* amorphous InGaZnO$_{4}$ with 6.9 OH groups/nm², C atom (in C12H33HfN4; bonded to 2 H, N and C; one of 4 alike) of reacted Hf(NEtMe)4 (turned into C12H33HfN4 (with H from the slab, on Ga and O)), areal coverage of 0.43 per square nanometer: r²SCAN+rVV10 (remark: one small patch, and a learned potential made the glass; the surface is metastable, as it has a lower form; other products may be lower) minimum bond distance r$_{min}$(C–H) 1.09 Å, longest C–H bond 1.10 Å, C–N bond length 1.45 Å, C-C bond distance 1.53 Å, z coordinate relative to the highest non-hydrogen atom of the slab without adsorbate 3.8 Å
* GaAs(110) (clean surface), C atom (bonded to 2 H, C and Ga; C-C 1.53 Å, C-Ga 2.06 Å) of intact adsorbed GaEt3, areal coverage of 0.74 per square nanometer: r²SCAN+rVV10 (remark: at best metastable, as a reacted form is lower) minimum bond distance r$_{min}$(C–H) 1.09 Å, longest C–H bond 1.10 Å, z coordinate relative to the highest non-hydrogen atom of the slab without adsorbate 1.5 Å
* bare Cu(111) slab, C atom (in CH3N; bonded to 3 H and N) of the adsorbed product of the step NMe2* → NMe* + CH3* (earlier: NMe2 is adsorbed alone), areal coverage of 1.14 per square nanometer: r²SCAN+rVV10 (remark: the product may have lower forms) minimum bond distance r$_{min}$(C–H) 1.09 Å, longest C–H bond 1.10 Å, C–N bond length 1.45 Å, z coordinate relative to the highest non-hydrogen atom of the slab without adsorbate 2.7 Å
* clean (100) facet of the cubic polymorph of TaN (distorted structure), C atom (in C2H6N; bonded to 3 H and N; one of 2 alike) of reacted Sn(NMe2)4 (split into C6H18N3Sn (on Ta) and C2H6N (on Ta)), areal coverage of 0.65 per square nanometer: r²SCAN+rVV10 (remark: the thin slab distorts; the surface is metastable, as it has a lower form; other products may be lower) minimum bond distance r$_{min}$(C–H) 1.09 Å, longest C–H bond 1.10 Å, C–N bond length 1.45 Å, z coordinate relative to the highest non-hydrogen atom of the slab without adsorbate 2.4 Å